- MgAu(100) contact on MgSiN2(100): r2SCAN+rVV10 with HSE06 band edges (remark: this method failed a lab check: a barrier's change between two metals on one substrate) n-type barrier height 2.83 eV, p-type barrier height 2.76 eV
- Ru(10-11) contact on MgO(100), lattice match 2: r2SCAN+rVV10 with HSE06 band edges (remark: this method failed a lab check: a barrier's change between two metals on one substrate) n-type barrier height 3.47 eV, p-type barrier height 3.22 eV
- ZrNi3(0001) contact on trigonal La2O3(0001): r2SCAN+rVV10 with HSE06 band edges (remark: this method failed a lab check: a barrier's change between two metals on one substrate) n-type barrier height 1.70 eV, p-type barrier height 3.58 eV
- MgCO3(10−14)/Ru(0001) interface: r2SCAN+rVV10 with HSE06 band edges n-type barrier height 2.82 eV
- FePt(100) contact on rhombohedral LaAlO3(10-14): r2SCAN+rVV10 with HSE06 band edges (remark: this method failed a lab check: a barrier's change between two metals on one substrate) n-type barrier height 1.58 eV, p-type barrier height 3.67 eV
- P63/mmc PtSb(10-10) on Fm-3m Li2Se(111): r2SCAN+rVV10 with HSE06 band edges (remark: this method failed a lab check: a barrier's change between two metals on one substrate) n-type barrier height 2.55 eV, p-type barrier height 1.12 eV
- LaSi contact to Ge(110): r2SCAN with HSE06 band edges n-type barrier height 0.594 eV, p-type barrier height 0.0588 eV
- TiSi contact to Si(110): r2SCAN with HSE06 band edges n-type barrier height 0.407 eV, p-type barrier height 0.712 eV